Computed values

With HSE06, we obtain for CaY<sub>2</sub>Ru (space group P4/mmm, no. 123) (remark: without LO-TO splitting) a highest optical phonon frequency at Γ of 201 cm^-1.